DFT results

With LAK on r2SCAN geometries, we obtain for a Zn atom (bonded to 4 O; 3.63 Å from the defect) at an O vacancy holding one H (charge +1; as H on metal; the missing O was bonded to 1 In, 1 Ga and 1 Zn; nearest metals Ga at 1.5 Å, Zn at 2.4 Å, In at 3.3 Å, Zn at 3.4 Å and Zn at 3.4 Å) in amorphous InGaZnO4 of low density (5.24 g/cm³) (remark: such values missed their lab check; a learned potential made the glass) a QCC C_Q for Zn-67 of 39.8 MHz.